First-principles data

formula  symmetry  case  functional  result
Rb$_2$Ag$_2$ThS$_4$  C2/m, monoclinic  in the unit cell of K$_2$Ag$_2$ThS$_4$  DFT (r2SCAN)  lowest ω$_{opt}$(Γ) (< 0 if imaginary) 62.12 cm⁻¹; average high-frequency dielectric constant 5.050; directionally averaged long-wavelength refractive index 2.247
Ba$_2$Ag$_3$Ga  Pmm2, orthorhombic  -  hybrid DFT (HSE06)  V/N 30 Å³/atom